DFT results

| Compound | Space group | Case | Method | Remark | Result |
|---|---|---|---|---|---|
| amorphous Ga-Zn-O with Ga:Zn = 1:5 | - | O atom (bonded to 4 Zn; 3.10 Å from the defect) at interstitial H (charge +1; as a hydroxyl; nearest metals Zn at 2.4 Å, Zn at 2.5 Å, Zn at 2.6 Å, Zn at 2.6 Å and Ga at 2.8 Å) | DFT (r2SCAN) | such values missed their lab check; a learned potential made the glass | C_Q(¹⁷O) -2.05 MHz; asymmetry ηQ of the quadrupole coupling tensor 0.52 |
| CdTe | - | Ir substitutional on Cd (Ir_{Cd}) | hybrid DFT (HSE06) | - | nearest-neighbour Ir–Te distance, charge state +2 2.56 Å; off-centre displacement of the Ir atom at charge +2 0.05 Å; nearest-neighbour Ir–Te distance, charge state +1 2.57 Å; off-centre displacement of the Ir atom at charge +1 0.27 Å |
| amorphous mixed oxide of indium, gallium and zinc in the atomic proportions 1:1:4 | - | Zn atom (bonded to 4 O; 3.79 Å from the defect) at interstitial H (charge +1; as a hydroxyl; nearest metals Zn at 2.3 Å, Ga at 2.4 Å, Zn at 2.5 Å, Ga at 2.6 Å and Zn at 3.1 Å) | HSE06 on r²SCAN geometries | such values missed their lab check; a learned potential made the glass; includes a lasting rearrangement of the glass | ⁶⁷Zn quadrupolar coupling constant C_Q -20.8 MHz |
| reaction SiH3CH3* → SiH2CH3* + H* on Si-terminated MnP-type RhSi(011) (axes b < a < c) precovered with 8.8 CH3 per nm² | - | cell cross-section 1.58 nm^2 | rev-vdW-DF2 | the layer has a lower arrangement that the search missed; the barrier may be too high, as the path starts above the reactants' lowest state; counts from the reactant's rearranged layer; the top may be too high, as its layer is in a higher form than the reactant's; the search may have missed a lower arrangement of the layer | r(Si···H) of the scissile bond in the transition structure 1.67 Å; magnitude of the imaginary vibrational wavenumber at the saddle point, slab kept rigid 83 cm⁻¹; transition-state net Bader charge of the adsorbate 0.02 e; zero-point energy contribution to the forward activation barrier 0.02 eV |
| H2O adsorbed on Ir(111) precovered with 1.9 (MeCp) per nm² | - | 1.61 nm² cell | optB88-vdW//rev-vdW-DF2 | the same calculation in rev-vdW-DF2 missed its lab check on clean surfaces | E_ads (negative if bound) -0.47 eV |
| ordered Hf0.5Zr0.5O2 | Pc | Mg substitutional on Hf next to interstitial H (Mg_{Hf}–H_{i}), M_tot = 1 μ_B at q = -2, M_tot = 0 μ_B at q = -3 | HISS | one charge is never the lowest (negative U); the pair isn't bound at some charges; the host also self-traps holes; such values missed their lab check | classical (Franck-Condon) emission energy for radiative hole capture at charge -3 1.28 eV |
| ZrSiO4 | I41/amd | N substitutional on O next to a P substitutional on Si (N_{O}–P_{Si}), minimum-energy configuration at every charge state | hybrid DFT (HSE06) | the supercell may bias an open shell's anisotropy; not checked against measurements | strain derivative of the defect formation energy, dE_f/dε, for biaxial tension in the (001) plane, q = +1, EF at the VBM -39 meV/%; lowest slope of formation energy vs. tensile strain among defect orientations, uniaxial stress along [100], charge +1, Fermi level at the valence band maximum -33 meV/%; strain coefficient of the formation energy (tension positive) for uniaxial loading along [100] with free lateral relaxation, most positive over orientations, charge +1, Fermi level at EV -4 meV/% |
| amorphous Ga-Zn oxide (Ga:Zn = 1:1) | - | Ga atom (with a share of the trapped electrons; neighbours O at 1.87, 1.89 and 1.90 Å; nearest metal Ga at 2.54 Å; 1.51 Å from the defect) at an O vacancy (charge 0; the missing O was bonded to 3 Ga; nearest metals Ga at 1.5 Å, Ga at 1.9 Å, Ga at 2.1 Å, Zn at 3.2 Å and Zn at 3.6 Å) | DFT (r2SCAN) | such values missed their lab check; a learned potential made the glass; includes a lasting rearrangement of the glass | ⁷¹Ga quadrupolar coupling constant C_Q -13.3 MHz; asymmetry ηQ of the quadrupole coupling tensor 0.59 |
| fluorinated (-111) surface of monoclinic HfO2 with 18.3 fluorine atoms per square nanometer | - | one impact of a neutral 25 eV Br atom, incident along the surface normal, on a trajectory passing 1.14 Å from the F atom 1.0 Å above the top and 1.30 Å from the Hf atom 0.5 Å below the top, substrate at 0 K | DFT (r2SCAN) | not checked against measurements; one trajectory, not a mean; too near zero to tell its sign | permanent energy change of the relaxed substrate and any sputtered or scattered species at rest, referenced to the unbombarded substrate and free projectile -0.01 eV |
| ligand exchange in water ([Pt(NO3)(H2O)3]⁺ + NO3⁻ ⇄ [Pt(NO3)2(H2O)2] + H2O) | - | ligand, in any protonation state: nitrate | r²SCAN-D4/SMD//B3LYP-D4 with 12 explicit outer waters | the same calculation in ωB97M-V/SMD missed its lab check; the method's mean absolute error on like measurements is 2.9 log units | log10 of the stability constant at 25 °C -2.0 |
| antipolar orthorhombic (Pbca) ZrO2 with Al on 6.25% of the cation sites and W on 3.12% of the cation sites | - | stress-free, one quasi-random Zr29Al2WO64 cell | r²SCAN+rVV10 | not checked against measurements | short lattice constant of the pseudocubic cell 5.001 Å; intermediate pseudocubic lattice constant 5.064 Å; maximum pseudocubic lattice parameter 5.227 Å |
| ordered In0.25Al0.75As | P-43m | Ti substitutional on Al (Ti_{Al}), ordered alloy | DFT (r2SCAN) | - | net atomic charge of Ti from Bader analysis, defect charge state +1 1.58 e; net atomic charge of Ti from Bader analysis, defect charge state 0 1.47 e; net atomic charge of Ti from Bader analysis, defect charge state -1 1.27 e |
| reaction Al(CH3)(Cp)* → Al(Cp)* + CH3* on Al-terminated Ni2Al3(10-11) | - | - | rev-vdW-DF2 | the barrier may be too low, as DFT didn't follow the whole path | r(Al···C) of the scissile bond in the transition structure 2.59 Å; magnitude of the imaginary vibrational wavenumber at the saddle point, slab kept rigid 58 cm⁻¹; transition-state net Bader charge of the adsorbate -0.78 e; zero-point energy contribution to the forward activation barrier 0.04 eV |
| amorphous GeS2 | - | one CH4 molecule, at one cell's lowest site, centred 3.77 Å from the nearest atom of the undisturbed glass, closest contact H to S 3.24 Å | rev-vdW-DF2 on r²SCAN+rVV10 geometries | not checked against measurements; a learned potential made the glass | incorporation energy E_inc (free-gas reference, negative means bound) -0.35 eV |
| pre-reactive complex for the protonolysis reaction BBr3 + CH3SH → BBr2SCH3 + HBr in the gas phase | - | singlet spin state | ωB97X-D3(BJ) | - | hydrogen–bromine distance for the bond that the reaction forms 3.14 Å; MBO of the H–Br bond that forms in the reaction 0.00 |
| GaP | - | Cd substitutional on Ga next to a Zn substitutional on Ga (Cd_{Ga}–Zn_{Ga}), charge -1, spin 1/2, about Cs symmetry, nucleus: Cd with 4 P at 2.48 to 2.55 Å, part of the defect, 2.55 Å from the atom with the most spin | r²SCAN on HSE06 geometries | the isotropic part lacks core polarization | A_iso(¹¹¹Cd) 101 MHz; axial hyperfine parameter b of ¹¹¹Cd (defined by A∥ = a + 2b) -28.1 MHz |